formula	space group	case	theory	result
IrGaAl4	Fddd	Fe_Ir, 1 in every 4 substituted	r2SCAN meta-GGA	a 8.410 Å; b lattice parameter 8.423 Å; c 11.68 Å; average of the 8 shortest interatomic distances from the doping site 2.418 Å; ΔV/V (per-atom volumes) -1.275 %
In4Se3S	-	sheet	r2SCAN meta-GGA	a 3.999 Å; b lattice parameter 13.84 Å; z_max − z_min of the atomic positions 5.417 Å
β-indium monoselenide	-	Zr_In, 1 in every 16 substituted	r2SCAN+D3(BJ)	a 4.050 Å; c 16.68 Å; average of the 4 shortest interatomic distances from the doping site 2.679 Å; ΔV/V (per-atom volumes) -0.645 %
Cs2SnCl2At2	I4/mmm	Bi_Sn, 1 in every 5 substituted	r2SCAN meta-GGA	a 5.673 Å; c 19.33 Å; average of the 4 shortest interatomic distances from the doping site 2.850 Å; ΔV/V (per-atom volumes) 0.543 %
HfZr3Se6Te2	P3m1	Bi_Se (site 2 of 6), 1 in every 18 substituted	r2SCAN+D3(BJ)	a 3.823 Å; c 25.48 Å; average of the 3 shortest interatomic distances from the doping site 2.931 Å; ΔV/V (per-atom volumes) 0.373 %
Ba3Pb5	Cmcm	As substituting for Pb (11-fold site), 1 in 20	r2SCAN meta-GGA	a 11.16 Å; b lattice parameter 9.196 Å; c 11.54 Å; average of the 11 shortest interatomic distances from the doping site 3.543 Å; ΔV/V (per-atom volumes) -0.967 %
WOBr2I2	C2/m	S_Br, S doping level: 16.7%	r2SCAN+rVV10	a 13.27 Å; b lattice parameter 3.740 Å; c 9.120 Å; mean dopant–nearest-neighbour distance 2.134 Å; ΔV/V (per-atom volumes) -0.125 %
1T-platinum ditelluride	-	Sb_Pt, 1 in every 9 substituted	r2SCAN meta-GGA	a 4.047 Å; c 5.729 Å; average of the 6 shortest interatomic distances from the doping site 2.921 Å; ΔV/V (per-atom volumes) 3.577 %